First-principles data

Formula  Space group  Case  Method  Remark  Isotropic hyperfine parameter A_iso of ¹⁴N [MHz]  Axial part b of the ¹⁴N hyperfine interaction (A∥ = a_iso + 2b) [MHz]  Quadrupolar coupling constant C_Q for nitrogen-14 [MHz]  Spin density integrated over the atom's Voronoi cell [electrons]
AlN  -  aluminum-site sodium, charge 0, spin 1, about Cs symmetry, nucleus: N with 3 Al at 1.81 to 1.82 Å and 1 Na at 2.15 Å, 3.6 Å from the atom with the most spin  PBEsol on HSE06 geometries  -  1.34  3.31  0.42  0.149
hexagonal BN  -  beryllium–aluminum defect pair (Be_B–Al_B), at the measured lattice, charge 0, spin 1/2, about C1 symmetry, nucleus: N with 3 B at 1.43 to 1.47 Å, 2.46 Å from the atom with the most spin  DD-PBE0 on HSE06 geometries  -  2.92  1.53  0.50  0.025
wurtzite GaN  P63mc  Pd on Ga's site, charge -1, spin 1, about Cs symmetry, nucleus: N with 3 Ga at 1.90 to 1.91 Å and 1 Pd at 2.14 Å, 2.14 Å from the atom with the most spin  PBEsol on HSE06 geometries  -  13.9  5.26  0.56  0.239
β-Si3N4  -  phosphorus–magnesium defect pair (P_Si–Mg_Si), charge 0, spin 1/2, about C1 symmetry, nucleus: N with 1 P at 1.69 Å and 2 Si at 1.78 Å, 2.9 Å from the atom with the most spin  DD-PBE0 on HSE06 geometries  -  3.03  2.52  -2.68  0.041
theta-Al2O3  C2/m  N on O's site next to interstitial H, charge -1, spin 1/2, on the O site with 3 Al at a mean 1.83 Å, about Cs symmetry, nucleus: N with 1 H at 1.09 Å and 3 Al at 1.80 to 1.91 Å, part of the defect, 1.09 Å from the atom with the most spin  PBEsol on HSE06 geometries  this charge is never the stable one  45.6  4.89  2.03  0.097